DFT results

cubic Rh (rhodium metal) (Fm-3m), H bound to a monovacancy, H in 3-fold Rh coordination by r²SCAN (remark: rough, from a coarse k-mesh) => relaxation volume -3.0 Å³
diamond cubic silicon, substitutional Ta dopant, charge -1, spin 1, about Td symmetry, nucleus: Si with 4 Si at 2.36 Å, 8.05 Å from the atom with the most spin, mean of 24 alike by PBEsol on HSE06 geometries (remark: the isotropic part lacks core polarization) => isotropic ²⁹Si hyperfine coupling a -1.22 MHz, axial ²⁹Si hyperfine coupling b (A∥ = a + 2b) -0.07 MHz
bare TiN(100) surface, reaction Ta(NMe2)5 → C10H29N5Ta* + H* (by C-H scission, with the H going to the surface's N; Ta(NMe2)5 = pentakis(dimethylamido)tantalum), 1.16 nm² supercell by r²SCAN+rVV10 (remark: this method missed its lab check on barriers; crowded by its periodic images) => activation barrier (from the adsorbed state) 1.06 eV, transition-state energy (relative to the separated reactants) -0.93 eV
zinc-blende GeSi (F-43m), In on Si's site by HSE => distance from the In atom to its nearest neighbour, Ge (charge 0) 2.52 Å, displacement of the In atom from the lattice site (charge 0) 0.03 Å
non-crystalline In–Ga–Zn oxide with [In]:[Ga]:[Zn] = 4:1:1, O atom (bonded to 1 In and 2 Ga; 3.39 Å from the defect) at interstitial H (charge +1; as a hydroxyl; nearest metals Ga at 2.4 Å, In at 2.7 Å, In at 2.7 Å, Ga at 2.9 Å and Ga at 3.1 Å) by HSE06 on r²SCAN geometries (remark: such values missed their lab check; a learned potential made the glass) => quadrupole coupling C_Q of ¹⁷O 4.74 MHz
zinc-blende AlP (F-43m), N on P's site, neutral, 1e20 defects/cm³ by HSE06 (partly with r²SCAN force constants) + T-matrix and Boltzmann transport (remark: the same calculation in r2SCAN missed its lab check) => lattice thermal conductivity at 200 K 115 W/(m K), lattice thermal conductivity at 400 K 53.9 W/(m K), lattice thermal conductivity at 600 K 35.7 W/(m K)
hexagonal BaZnSn (P63/mmc), after r2SCAN structural relaxation by GGA-PBEsol => ballistic conductance per area (across the (0001) plane) 0.0657 ×10¹⁵ S/m², ballistic conductance per area (across the (10-10) plane) 0.124 ×10¹⁵ S/m², ballistic conductance per area (across the (11-20) plane) 0.125 ×10¹⁵ S/m², ballistic conductance per area (across the (10-11) plane) 0.119 ×10¹⁵ S/m²
CH3-covered Al-terminated θ-CuAl2(001), surface cell area 1.46 nm² by rev-vdW-DF2 (remark: the surface itself rearranges) => work function (4.1 per nm²) 4.43 eV, mean Bader charge per adsorbate (4.1 per nm²) -0.70 e, work function (6.8 per nm²) 4.59 eV, mean Bader charge per adsorbate (6.8 per nm²) -0.69 e, work function (8.9 per nm²) 4.63 eV, mean Bader charge per adsorbate (8.9 per nm²) -0.68 e
gas-phase ligand exchange between SiH2Cl2 and AlH3 to form SiH3Cl and AlH2Cl by transition-state theory with Eckart tunneling on ωB97M-V//ωB97X-D3(BJ) (remark: not checked against measurements; overstated, as the saddle lies below the reactants) => log10 of the reaction probability per collision (100 °C, high-pressure limit) -4.7, log10 of the reaction probability per collision (200 °C, high-pressure limit) -4.6, log10 of the reaction probability per collision (300 °C, high-pressure limit) -4.5, log10 of the reaction probability per collision (400 °C, high-pressure limit) -4.4
substitutional N at the Cl site in a freestanding β-ZrNCl monolayer by HSE => highest stable charge 2 e, lowest stable charge -2 e
an adlayer of atomic H on Al-terminated Al3Ti(110), 1.4 nm² cell by rev-vdW-DF2 => work function (0.7 per nm²) 4.27 eV, mean Bader charge per adsorbate (0.7 per nm²) -0.88 e, work function (4.3 per nm²) 4.23 eV, mean Bader charge per adsorbate (4.3 per nm²) -0.79 e, work function (6.4 per nm²) 4.23 eV, mean Bader charge per adsorbate (6.4 per nm²) -0.79 e
gaseous Si(allyl)Cl3, name: (allyl)trichlorosilane by ωB97M-V without VV10//ωB97X-D3(BJ) => dipole moment 1.74 D
clean Ru(0001), HfCl4 adsorbed on a full inhibitor layer of C6H6 (bound by C6H6 → C6H6*; 2.5 per nm²), 1.57 nm² supercell by rev-vdW-DF2//r²SCAN+rVV10 (remark: not checked against measurements) => molecular adsorption energy (negative if bound) -0.44 eV
alpha-molybdenum ditelluride, Ru substituting for Mo by r²SCAN+rVV10 with HSE06 band edges (remark: less sure for a partly filled d or f shell) => transition level above valence band (+1/0) 0.62 eV, transition level below conduction band (+1/0) 0.57 eV
O vacancy decorated with 2 F atoms near the amorphous Al2O3/amorphous SiO2 interface, 1.2 Å deep in a-Al2O3, measured from interface 1 by HISS (remark: one site in one model; a nearby site is lower; a lower state of another sort isn't counted; includes a wider rearrangement of the stack; a lower structure may be missing; not checked against measurements) => binding energy (positive if bound) relative to 2 free F atoms (Fermi level at the VBM of amorphous Al2O3) 4.85 eV, binding energy (positive if bound) relative to 2 free F atoms (Fermi level at mid-gap of amorphous Al2O3) 11.35 eV
clean Si0.75Ge0.25(001)-(2×1), reaction BH3(g) → BH2* + H* (dissociative adsorption) at the two atoms of one dimer (bare Si and bare Si), 2.41 nm² surface cell by HSE06-D3(BJ)//r²SCAN+rVV10 (remark: not checked against measurements; one random arrangement of the alloy) => adsorption energy before reaction (negative if bound) -2.12 eV, reaction energy (from the separated reactants to the product) -2.03 eV
S substituting for Si at the coincidence interface of Pnma NiSi(010) with two sheets of graphene, area per solute 1.13 nm², commensurate at 4:21 surface cells, twist angle of 12.6°, in-plane strains of 2.4% and 1% in the graphene by RPBE+D4 (remark: not checked against measurements; an idealized interface, with no sites tried inside the graphene) => segregation energy from a substitutional site in bulk NiSi (negative if bound) (most stable site) -1.96 eV
amorphous In-Ga-Zn oxide (In:Ga:Zn = 4:2:3), In atom (bonded to 6 O; 3.59 Å from the defect) at interstitial H (charge -1; as H on metal; nearest metals In at 1.8 Å, In at 2.2 Å, Zn at 2.4 Å, In at 2.5 Å and In at 3.1 Å) by HSE06 on r²SCAN geometries (remark: such values missed their lab check, which had only other elements; a learned potential made the glass; usually not the lowest form at this charge) => quadrupole coupling C_Q of ¹¹⁵In -311 MHz
α-cristobalite SiO2 (101) with silanol number αOH = 4.9 nm⁻² (single silanols), Cl atom (in Cl3H2HfO3Sn; bonded to Hf; accepting an H bond from O; one of 3 alike) of the adsorbed product of the step Sn-O-H* + HfCl4 → Sn-O-HfCl3* + HCl (earlier: SnCl4 binds at O-H and loses Cl as HCl, then H2O replaces the grafted group's Cl with OH, releasing HCl (three times)), coverage 0.61 × 10¹⁴ cm⁻² by r²SCAN ΔSCF on r²SCAN+rVV10 geometries (remark: its lab check passed, but had no case like this; the product may have lower forms) => core-level Cl 2p3/2 binding energy (from the vacuum level of the adsorbate-free surface, calibrated to one measured line) 204.84 eV
non-crystalline In–Ga–Zn oxide with [In]:[Ga]:[Zn] = 1:1:2, O atom (bonded to 2 Ga and 1 Zn; 2.78 Å from the defect) at interstitial H (charge +1; as a hydroxyl; nearest metals Ga at 2.4 Å, Zn at 2.5 Å, Ga at 3.2 Å, In at 3.3 Å and In at 3.6 Å) by r²SCAN (remark: not checked against measurements; a learned potential made the glass; without the cell's charged background, about 0.2 eV higher per unit of positive charge; with the core hole its sign may differ) => initial-state O 1s binding-energy shift (relative to its element's mean in the defect-free film) 0.24 eV, initial-state O 1s binding-energy shift (relative to the same atom without the defect) 0.09 eV
HfO2 with the monoclinic P21/c structure and dual cation substitution by Gd (12.5%) and Nb (12.5%), stress-free, Hf24Gd4Nb4O64 SQS supercell, one configuration by r²SCAN+rVV10 => density 9.413 g/cm³, effective polar phonon frequency 329 cm-1
clean Cu(111), Cl atom (in Cl3MoO; bonded to Mo, and to 2 Cu of the surface) of reacted MoOCl4 (split into Cl3MoO (on Cu) and Cl (on Cu)), coverage 1.14 × 10¹⁴ cm⁻² by r²SCAN ΔSCF on r²SCAN+rVV10 geometries (remark: not checked against measurements; other products may be lower) => core-level Cl 2p3/2 binding-energy shift (relative to Cl bonded to Mo in gaseous MoOCl4, after adding the adsorbate-free surface's work function) -2.55 eV, initial-state part of the Cl 2p3/2 shift (relative to Cl bonded to Mo in gaseous MoOCl4, after adding the adsorbate-free surface's work function) -0.17 eV, final-state (screening) part of the Cl 2p3/2 shift (relative to Cl bonded to Mo in gaseous MoOCl4, after adding the adsorbate-free surface's work function) -2.38 eV
amorphous HfF4, reaction Hf(CH3)2* + F* + CH4(g) → Hf(CH3)3* + HF(g) at a top Hf atom (originally bonded to 6 F), 1.39 nm² cell by RPBE//r²SCAN+rVV10 (remark: not checked against measurements; one site of one small amorphous model) => reaction energy of the ligand's uptake 3.06 eV
In-Ga-O in the amorphous phase (In:Ga at. ratio 1:1), O atom (bonded to 2 In and 1 Ga; 3.80 Å from the defect) at interstitial H (charge -1; as H on metal; nearest metals Ga at 1.6 Å, Ga at 2.0 Å, Ga at 2.8 Å, In at 3.2 Å and In at 3.2 Å) by r²SCAN (remark: not checked against measurements; a learned potential made the glass; usually not the lowest form at this charge; without the cell's charged background, about 0.2 eV higher per unit of positive charge; with the core hole its sign may differ) => initial-state O 1s binding-energy shift (relative to its element's mean in the defect-free film) -0.18 eV, initial-state O 1s binding-energy shift (relative to the same atom without the defect) 0.04 eV